| crystal | system | method | remark | result |
|---|---|---|---|---|
| O-deficient site (V_O) with 2 H added, close to the a-SiO2/a-InGaZnO4 interface | 3.1 Å into the a-InGaZnO4 from interface 2 | HSE06 | one site in one model | total spin magnetisation in charge state +2 0.00 μ_B |
| O-vacancy defect near the interface of an amorphous ZrO2 film on amorphous SiO2 | layer: amorphous ZrO2, distance from interface 2: 4.7 Å, bonded atoms: 2 Zr | HSE06 | one site in one model | total spin magnetisation in charge state +2 0.00 μ_B; minimum Zr–Zr distance across the vacancy (q = +2) 5.44 Å |
| free-standing 2H-WS2 monolayer containing Al_W beside V_S | - | HSE06 | may be a broken-symmetry spin state; such sites, shapes and spins missed their lab check | total spin magnetization for charge state +1 0.0 μ_B |
| interstitial oxygen near the interface between Al2O3 and Ge(001) | 6.3 Å into the amorphous Al2O3 from interface 2, the lower (001) face of Ge against Al2O3, bonded to 1 Al + 1 O at charge 0 | HSE06 | one site in one model | total spin magnetisation in charge state 0 0.00 μ_B; closest-neighbor bond length of the O atom, to another O, charge state 0 1.492 Å; IAO-based partial atomic charge on O at total charge 0 -0.46 e |
| single H atom on free-standing 1L h-BN with a 21.8° 5–7 tilt grain boundary and B–B bonds | defect relaxes to a structure with nonequivalent sides, one referred to as upper, at the TS for threading through | RPBE-D3(0) on r2SCAN+rVV10 geometries | - | total magnetization 1 μ_B |
| V_Al near the interface of coherently strained Al0.5Ga0.5N on GaN(0001) | d = 4.1 Å from interface 1 into Al0.5Ga0.5N, the Ga face (0001) of GaN against Al0.5Ga0.5N, 4-fold N coordination | HSE06 | one site in one model | total spin magnetisation in charge state -1 2 μ_B; minimum N–N distance across the vacancy (q = -1) 3.43 Å; largest Hirshfeld atomic magnetic moment, on N, in charge state -1 0.73 μ_B |
| V_O + 2H defect close to the orthorhombic Hf0.5Zr0.5O2(100)/amorphous SiO2 interface | 3.0 Å deep in the o-phase Hf0.5Zr0.5O2, relative to interface 1 | HSE06 | one site in one model | total spin magnetisation in charge state 0 0.00 μ_B |
| Ga dangling bond (backed by three N) with Mg in place of the Ga near the interface of HfO2 on GaN(0001) | 0.7 Å inside GaN from interface 1, HfO2/GaN on the (0001) Ga face | HSE06 | one site in one model | total spin magnetisation in charge state 0 0.00 μ_B; shortest bond length of the Mg atom, to N, charge state 0 1.988 Å; IAO-based partial atomic charge on Mg at total charge 0 1.64 e |
| O vacancy adjacent to the Si(001)/SiO2 interface in model 3 | layer: amorphous SiO2, distance from interface 1: 0.4 Å, bonded atoms: 2 Si | HSE06 | one site in one model | total spin magnetisation in charge state +2 0.00 μ_B; minimum Si–Si distance across the vacancy (q = +2) 4.20 Å |
| Pt adatom defect on a suspended 1T-SnSe2 monolayer | - | HSE06 | such sites, shapes and spins missed their lab check | total spin magnetization for charge state +2 0.0 μ_B; nearest-neighbour Pt–Se distance in charge state +2 2.43 Å; Δz of Pt above the outermost atomic plane (q = +2) 0.18 Å; atomic charge of Pt by Bader partitioning, total charge +2 -0.08 e; total spin magnetization for charge state +1 1 μ_B; nearest-neighbour Pt–Se distance in charge state +1 2.40 Å |
| an N vacancy with added O near the interface of Si3N4 on the polar faces of Al0.25Ga0.75N | 1.4 Å into the amorphous Si3N4 from interface 2, the N face, (000-1), of Al0.25Ga0.75N against Si3N4 | HSE06 | one site in one model | total spin magnetisation in charge state 0 1 μ_B; shortest bond length of the O atom, to Si, charge state 0 1.620 Å; IAO-based partial atomic charge on O at total charge 0 -0.87 e; largest Hirshfeld atomic magnetic moment, on Si, in charge state 0 0.51 μ_B |
| interstitial O near the interface of amorphous HfO2 on amorphous InGa3Zn2O8 | 3.1 Å into the amorphous HfO2 from interface 1, bonded to 1 Hf + 2 O at charge +2, bonded to 4 Hf at charge -2 | HSE06 | one site in one model; its depth differs with its charge | total spin magnetisation in charge state -1 1 μ_B; shortest bond length of the O atom, to Hf, charge state -1 2.104 Å; IAO-based partial atomic charge on O at total charge -1 -0.74 e; largest Hirshfeld atomic magnetic moment, on O, in charge state -1 0.70 μ_B |